DFT results

* monoclinic (P21/c) ZrO2 with Sc on 6.25% of the cation sites and compensating vacancies on 1.56% of the O sites, clamped to the polar phase's (001) plane at +1% biaxial strain, in its own lowest orientation, one quasi-random Zr30Sc2O63 cell: r²SCAN+rVV10 (remark: not checked against measurements) mean static permittivity (at fixed strain) 20.1, static permittivity normal to the film (at fixed strain, with its long axis along the film's normal and its twofold axis in the film's plane) 16.8, mean optical permittivity 4.86, lowest principal static permittivity (at fixed strain) 16.6, middle principal static permittivity (at fixed strain) 21.7, highest principal static permittivity (at fixed strain) 22.0
* GeSi3 (space group No. 115), silicon-site lead (Pb_Si), ordered alloy, Wyckoff 2g, site coordination 2 Si + 2 Ge, d_avg = 2.38 Å, optimal growth for incorporation on this site, Δμ(Pb) = 0 eV and Δμ(Si) = 0 eV vs. the pure elements: r²SCAN with HSE06 band edges (remark: not checked against measurements) formation energy with Fermi level at valence band top (charge 0) 1.18 eV, formation energy with Fermi level in mid gap 1.18 eV
* [Al(C6H4O2)(H2O)4]⁺ dissolved in water, octahedral, singlet, ligand bound by 2 phenolic O; ligand, in any protonation state: catecholate: B3LYP-D4/C-PCM with no outer waters highest harmonic wavenumber 3810 cm-1
* amorphous InGaZnO4 (a-InGaZnO4), O atom (neighbours Zn at 1.94 Å (which has 5 O), Zn at 2.06 Å (4 O), In at 2.08 Å (5 O), In at 2.17 Å (5 O)), defect-free, melt-quenched sample 1, broadened by 1 eV, energy scale aligned to the experimental peak of ZnO: r²SCAN with a full core hole (remark: not checked against measurements; a learned potential made the glass) peak cross-section of the O K-edge absorption (1st of 3 peaks) 0.86 Mb, peak cross-section of the O K-edge absorption (2nd of 3 peaks) 0.77 Mb, peak cross-section of the O K-edge absorption (3rd of 3 peaks) 0.77 Mb